Simulation summary

Within RPBE, the Ti₂P (11-21) surface (P-62m, #189) (remark: on the second side of (11−21), next to Ti) is found to have a barrier to splitting adsorbed H2O in RPBE of 0.16 eV, a transition-state energy for splitting H2O in RPBE of -0.70 eV and an energy of H2O's fragments side by side in RPBE of -3.10 eV.